Task: estimate the PET-OMat-S (machine-learned potential) result for RuHf3N4 in R-3m.
Answer: isotropic shear modulus μ (Hill approximation) 151.6 GPa, polycrystalline Young's modulus (Hill) 382.2 GPa, C11 470.5 GPa, C12 164.5 GPa, C13 175.7 GPa and C33 421.6 GPa

Q: What does PBEsol give for rock-salt SrO in Fm-3m?
A: The isotropic shear modulus μ (Hill approximation) is 59.99 GPa, the polycrystalline Young's modulus (Hill) is 148.5 GPa, the C11 is 185.5 GPa, the C12 is 48.95 GPa and the C44 is 55.02 GPa.
In experiments on it, the shear modulus is 58.7 GPa (300 K, Hill average of single-crystal elastic constants), the Young's modulus is 146.9 GPa (240 K, Hill average of single-crystal elastic constants), the C11 is 170 GPa (rocksalt), the C12 is 43.5 GPa (cubic, single crystal, 300 K) and the C44 is 59 GPa (rock salt, single crystal).

Task: estimate the LDA result for Zn5CdS6 in P3m1.
Answer: isotropic shear modulus μ (Hill approximation) 32.10 GPa, polycrystalline Young's modulus (Hill) 85.12 GPa, C11 124.3 GPa, C12 61.70 GPa and C13 51.51 GPa

Q: What does SevenNet-0 (machine-learned potential) give for Sn2CdPb3Te6 in Cmmm?
A: The isotropic shear modulus μ (Hill approximation) is 18.11 GPa, the polycrystalline Young's modulus (Hill) is 46.70 GPa, the νH is 0.289, the vL (polycrystal) is 2.921 km s⁻¹, the polycrystalline transverse sound velocity is 1.591 km s⁻¹ and the elastic-constant Debye temperature TD is 163.7 K.

Task: estimate the PBE result for zinc-blende boron phosphide in F-43m.
Answer: isotropic shear modulus μ (Hill approximation) 162.4 GPa, polycrystalline Young's modulus (Hill) 364.5 GPa, C11 338.6 GPa, C12 71.95 GPa and C44 185.3 GPa
In the lab, it shows a shear modulus of 136 GPa, a Young's modulus of 324 GPa, a C11 of 315 GPa (cubic, single crystal, 298 K), a C12 of 100 GPa (293 K) and a C44 of 160 GPa (zincblende, 298 K, Brillouin scattering).

Q: What does PBE give for ZrAl2 (zirconium dialuminide) in Fd-3m (remark: doubtful: differences from other cells or methods may come from unequal k-meshes, smearings or other settings)?
A: The isotropic shear modulus μ (Hill approximation) is 91.63 GPa, the polycrystalline Young's modulus (Hill) is 216.8 GPa, the C11 is 242.7 GPa, the C12 is 49.50 GPa, the C44 is 88.47 GPa and the νH is 0.183.

Task: estimate the SevenNet-0 (machine-learned potential) result for TaNbC2 in Imm2.
Answer: isotropic shear modulus μ (Hill approximation) 109.7 GPa, polycrystalline Young's modulus (Hill) 288.4 GPa, νH 0.315, vL (polycrystal) 6.209 km s⁻¹, polycrystalline transverse sound velocity 3.227 km s⁻¹ and elastic-constant Debye temperature TD 473.1 K

Q: What does SCC-DFTB (tight binding) give for open-framework silicon (Si24)?
A: The isotropic shear modulus μ (Hill approximation) is 49.57 GPa, the polycrystalline Young's modulus (Hill) is 124.5 GPa, the νH is 0.256, the HV (empirical estimate) is 7.485 GPa and the vL (polycrystal) is 8.444 km s⁻¹.
As measured, Si (Fd-3m) has a shear modulus of 68.9 GPa and a longitudinal speed of sound of 9101 m/s. As measured, Si (cubic, Fd-3m) has a Poisson's ratio of 0.28. As measured, Si (diamond, Fd-3m) has a Knoop hardness of 1150 kgf/mm² (300 K). As measured, Si (phase not stated) has a Young's modulus of 160 GPa (membrane material).